Formula & Space group & Functional & Intrinsic resistivity at 300 K [micro-ohm cm] \\
\hline
Rh$_2$ZrMg & Fm$\bar{3}$m, #225 & PBEsol & 10.1 \\
PtKP & P2$_1$3, #198 & r2SCAN & 37.4 \\